crystal, space group, system, functional, electronic density of states near the Fermi level (within about 0.4 eV) [states/eV per atom]
Ge₃SiC, Cm, "Al_Si (next to 1 C), 25% Al doping", GFN1-xTB (tight binding), 0.129